Calculated properties

initially bare monoclinic HfO2 (-111) surface at a HBr coverage of 10.7 nm⁻², surface area of 1.31 nm² per cell by r2SCAN+rVV10 (remark: a rebuilt layer, which a real surface needn't reach) => mean Bader charge before the modification (surface O bonded to 2 H of the added atoms) -1.25 e, mean Bader charge after the modification (surface O bonded to 2 H of the added atoms) -1.26 e
aqueous conversion of [TiO(C2H4NO2)2(OH)]⁻ (distorted octahedral, singlet, ligand bound by 2 amine N and 2 carboxyl O) to [Ti(C2H4NO2)2(OH)3]⁻ (octahedral, singlet, ligand bound by 2 amine N and 1 carboxyl O), balanced by liquid water; ligand, in any protonation state: glycinate by LC-ωPBE-D3(BJ)/SMD//B3LYP-D4 with no outer waters (remark: not checked against measurements) => standard Gibbs energy change at 25 °C 30.5 kJ/mol
amorphous In-Ga-Zn oxide (In:Ga:Zn = 3:1:1), In atom (bonded to 6 O; 3.53 Å from the defect) at an O vacancy holding two H (charge 0; as two H on metals; the missing O was bonded to 4 In; nearest metals In at 2.1 Å, In at 2.2 Å, In at 2.4 Å, In at 2.6 Å and In at 3.8 Å) by r²SCAN (remark: such values missed their lab check, which had only other elements; a learned potential made the glass; the structure isn't a minimum in HSE06) => quadrupole coupling C_Q of ¹¹⁵In 254 MHz, field-gradient asymmetry η 0.87
decomposition of adsorbed CH3CH2CH2CH2 to adsorbed CH3CH2CH2CH and adsorbed H on silicon-terminated HfSi(210) (indexed with b < c < a) by optB88-vdW//rev-vdW-DF2 (remark: not checked against measurements) => reaction energy (each species adsorbed separately) -0.27 eV
amorphous In-Ga oxide (In:Ga = 2:1), In atom (bonded to 5 O; to 6 O without the defect; 2.60 Å from the defect) at an O vacancy (charge 0; the missing O was bonded to 4 In; nearest metals In at 1.6 Å, In at 2.2 Å, In at 2.2 Å, In at 2.6 Å and In at 3.6 Å) by r²SCAN (remark: such values missed their lab check, which had only other elements; a learned potential made the glass) => quadrupole coupling C_Q of ¹¹⁵In -254 MHz, field-gradient asymmetry η 0.57
HfZrO4 (P-1), W on Hf's site, an ordered alloy by HSE => distance from the W atom to its nearest neighbour, O (charge -3) 2.04 Å, displacement of the W atom from the lattice site (charge -3) 0.59 Å, distance from the W atom to its nearest neighbour, O (charge -4) 2.07 Å, displacement of the W atom from the lattice site (charge -4) 0.66 Å
clean (-111)-oriented monoclinic ZrO2 surface, surface Zr atom (bonded to 6 O, and to N of the adsorbate; 0.8 Å below the adsorbate-free surface's top heavy atom; one of 2 alike) beside intact adsorbed Zr(NMe2)4, coverage 0.75 × 10¹⁴ cm⁻² by r2SCAN+rVV10 (remark: at best metastable, as a reacted form is lower) => shortest bond length Zr-O 2.07 Å, longest bond length Zr-O 2.38 Å, bond length Zr-N (to the adsorbate) 2.31 Å
MgCl2(10-14) facet, reaction Mg* + 2 Cl* + CH3COOH(g) → Mg vacancy + MgCl(CH3COO)(g) + HCl(g) at a top Mg atom (originally bonded to 5 Cl), surface area of 1.56 nm² per cell by HSE06-D3(BJ)//r2SCAN+rVV10 (remark: r2SCAN+rVV10 missed its lab check on which materials etch) => overall reaction energy per atom removed 3.25 eV
RuSi (Pm-3m), vacancy-assisted Ti migration, substituting for Ru, as a complex with a vacant Ru site by RPBE on r2SCAN geometries (remark: not checked against measurements; an upper bound; sensitive to the numerical settings; activation energies built on it missed their lab check) => migration barrier (in all three dimensions) 3.34 eV, top of the highest hop in which the guest moves (above the lowest guest-vacancy pair) 1.65 eV
AlN (P6_3mc), C_i at the mixed-type threading dislocation (b = a+c), b = (1/3)⟨11-23⟩, u = [0001], gliding on (1-100), lowest-energy core of those found, linear defect density 1/(10.0 Å) by dielectric-dependent r2SCAN hybrid on r2SCAN geometries (remark: the same calculation in r2SCAN missed its lab check in Si; may not be converged with the cell's size) => binding energy to the dislocation (positive if they attract, charge 0) 4.69 eV
interstitial H in amorphous In-Mg oxide (In:Mg = 5:1), 145-atom sample no. 5, Fermi level at the conduction band minimum, against ½H2 by r²SCAN (remark: a learned potential made the glass; not checked against measurements; the trap may ionise in a larger cell) => formation energy at the most stable site (charge -1, as a hydroxyl beside two trapped electrons) 0.90 eV
amorphous InGaZnO4 quenched at 270 K/ps, O atom (neighbours Ga at 1.82 Å (which has 4 O), Ga at 1.88 Å (4 O), In at 2.28 Å (6 O); 2.59 Å from the defect) at an O vacancy (charge 0; the missing O was bonded to 2 In and 1 Ga; nearest metals In at 1.7 Å, In at 2.1 Å, Ga at 2.4 Å, Ga at 3.1 Å and Ga at 3.4 Å), broadening = 1 eV, energy calibrated to expt. ZnO peak by r2SCAN with a full core hole (remark: such values missed their lab check; a learned potential made the glass; the structure isn't a minimum in HSE06) => onset of the O K-edge absorption (where the cross-section reaches 0.25 Mb) 532.24 eV, centroid of the O K-edge absorption (over 528 to 548 eV) 538.31 eV, peak energy of the O K-edge absorption (1st of 3 peaks) 534.5 eV, peak energy of the O K-edge absorption (2nd of 3 peaks) 539.4 eV, peak energy of the O K-edge absorption (3rd of 3 peaks) 546.3 eV
bare Ru(0001) slab, C atom (bonded to H and 2 C, and to 2 Ru of the surface; one of 2 alike) of intact adsorbed Pt(MeCp)Me3, coverage 0.99 × 10¹⁴ cm⁻² by r2SCAN on r2SCAN+rVV10 geometries (remark: partly dissociated, with a bond stretched by over 18%; at best metastable, as a reacted form is lower) => range of the initial-state C 1s shifts over the like atoms (highest less lowest) 0.18 eV
MgO (Fm-3m), Co on Mg's site, charge +2, spin 1/2, about D3d symmetry, nucleus: O with 6 Mg at 2.09 to 2.12 Å, 3.62 Å from the atom with the most spin, mean of 2 alike by r2SCAN on HSE06 geometries (remark: in a test radical the isotropic part was over 25% off the all-electron value) => isotropic ¹⁷O hyperfine coupling a -2.36 MHz, axial ¹⁷O hyperfine coupling b (A∥ = a + 2b) -1.52 MHz
luzonite-type AlGa3As4, N_As, ordered structure, atoms exchanged with the bulk elements by HSE (remark: not checked against measurements) => formation energy with Fermi level in mid gap 1.18 eV, most stable charge with Fermi level in mid gap 0.00 e, formation energy with Fermi level at valence band top (charge 0) 1.18 eV
substitutional La on an Al site near the amorphous Al2O3/amorphous InGa3Zn2O8 interface, 0.4 Å into the amorphous InGa3Zn2O8 from interface 1, at a site bonded to 5 O, Fermi level at the VBM of amorphous InGa3Zn2O8, against double hcp La and fcc Al by r²SCAN (remark: one site in one model; includes a wider rearrangement of the stack; not converged with the cell's size; not checked against measurements) => formation energy (charge +2) -0.08 eV
Si30C10O55H30 supercell representing OSG (SiCOH) with 1 terminal methyl per 3 Si, reaction Si-O + HBr → Si-Br + H-O of one molecule with one Si-O bond, for one representative 1.61 Å Si–O bond, attacked Si coordinated by 4 O, leaving O by 2 Si, Si–O–Si angle 138° by r2SCAN+rVV10 (remark: this method missed its lab check on reaction energies; the glass is a bond-switching model) => free energy of reaction (each gas at 1 bar, 25 °C) 1.86 eV, free energy of reaction (each gas at 1 bar, 400 °C) 2.43 eV, free energy of reaction (each gas at 1 bar, 900 °C) 3.16 eV
reaction Co(acac)2(g) + 0.6735 SiH(CH3)3(g) → Co(s) + 0.6735 Si(CH3)3(OC(CH3)(CHC(CH3)(O)))(g) + 0.9388 CHCCHCO(g) + 6/7 CO2(g) + 2.02 CH4(g), acac: acetylacetonate by r2SCAN+rVV10//rev-vdW-DF2 (remark: this method missed its lab check, putting depositions too far uphill) => electronic reaction energy 2.38 eV, reaction free energy with each gas at 1 bar (200 °C) -0.07 eV, reaction free energy with each gas at 1 bar (300 °C) -0.54 eV, reaction free energy with each gas at 1 bar (400 °C) -1.00 eV
zinc-blende GeSi (F-43m), Ce on Ge's site, with the pure elements as reservoirs by HSE (remark: not converged with the cell's size; a hybrid suits this metal reservoir poorly; not checked against measurements) => formation energy with Fermi level at valence band top (charge +1) 1.39 eV, formation energy with Fermi level at valence band top (charge 0) 1.74 eV
Au (Fm-3m), N–vacancy complex, N adjacent to 3 Au by PBEsol on rescaled r2SCAN geometries (remark: not checked against measurements) => binding energy of interstitial N to the vacancy (positive if they attract, without zero-point energy) 0.27 eV, binding energy of interstitial N to the vacancy (positive if they attract, with zero-point energy from r2SCAN) 0.29 eV
the reaction HF* → F* + H* on Si-terminated C54-TiSi2(111) precovered with 15.4 F per nm², 1.36 nm² cell by optB88-vdW//rev-vdW-DF2 (remark: the same calculation in rev-vdW-DF2 missed its lab check on clean surfaces' barriers; the surface itself rearranges; the layer rearranges into a lower form than its reference; the layer has a lower arrangement that the search missed; counts from the reactant's rearranged layer; may include a further rebuilding of the surface) => activation barrier from the adsorbed reactant 0.60 eV
amorphous phase of Y2Si2O7, one triplet O2 molecule, site of lowest insertion energy in one supercell, nearest atom of the unperturbed glass 2.44 Å from its center, tightest contact O–Y 2.51 Å by r2SCAN on r2SCAN+rVV10 geometries (remark: not checked against measurements; a learned potential made the glass; the search can miss sites where the gas takes an electron or reacts) => solution energy (from the free gas, negative if bound) 0.51 eV
wurtzite InN (P63mc), V on In's site, charge +2, no free-carrier scattering, 1e20 defects/cm³, averaged over directions by HSE06 (partly with r2SCAN force constants) + T-matrix and Boltzmann transport (remark: the same calculation in r2SCAN missed its lab check on dopants that give free carriers; the defect's scattering is probably a little low; the change in the bonds probably reaches beyond the atoms calculated; from a small supercell, whose images affect the defect strongly) => reduction of the lattice thermal conductivity at 300 K 52 %, added thermal resistivity at 300 K 8.1 m K/kW
fluorinated bixbyite Y2O3(111), with 3.1 F per nm², reaction Y* + 3 F* + 3 Ga(NMe2)3(g) → Y vacancy + Y(NMe2)3(g) + 3 GaF(NMe2)2(g) at a top Y atom (originally bonded to 3 O and 3 F), 1.94 nm² cell by rev-vdW-DF2//r2SCAN+rVV10 (remark: r2SCAN+rVV10 missed its lab check on which materials etch) => overall reaction energy per atom removed 10.03 eV